Computed values

[MACE-MPA-0 (machine-learned potential)] ordered SnS0.75Se0.25 (space group P4/mmm): ΔE_f = -0.41 eV per atom